With DFT (PBEsol), we obtain for cubic CoTiAl (#216) a formation energy of 0.4 eV/atom.
Calculations on hexagonal La2MoN2O2 (#187) with DFT (PBEsol) yield a lattice parameter a of 3.481 Å, a unit-cell edge length c of 9.878 Å, a theoretical density of 6.950 g/cc, a ⟨d_NN⟩ of 2.210 Å, a minimum first-shell distance around N of 2.010 Å and a longest N bond length in the first coordination shell of 2.868 Å.
Calculations on tetragonal Ti2RuFe (#123) with DFT (LDA) yield a calculated energy gap of 0.0 eV.
Calculations on tetragonal Zn3SeTe2 (#119) with DFT (PBEsol) yield a c13 of 43.82 GPa, a c33 of 73.23 GPa, a c44 of 33.40 GPa, a Poisson's ratio (Voigt–Reuss–Hill average) of 0.301, a polycrystalline longitudinal sound velocity of 3.954 km/s and a polycrystalline shear wave velocity of 2.110 km/s.
Calculations on an isolated sheet of ZrSSe with WC (remark: doubtful) yield an ionization potential of 5.6 eV.
With GFN1-xTB (tight binding), we obtain for a sheet of W2S3Se (+1.5% uniaxial strain along a shortest lattice vector, other dimensions held) an elastic strain energy of 2.325 meV/atom and a 2D uniaxial stress σ (positive in tension) of 1.617 N/m.
Calculations on orthorhombic ZrHfO4 (#65) with PBE0 yield a calculated E_g^dir of 5.981 eV.
Calculations on tetragonal TiMoCoAu (#99) with DFT (PBE) yield a lattice parameter a of 3.167 Å, a unit-cell edge length c of 5.989 Å, a theoretical density of 11.05 g/cc, a ⟨d_NN⟩ of 2.625 Å, a minimum first-shell distance around Au of 2.733 Å and a longest Au bond length in the first coordination shell of 3.182 Å.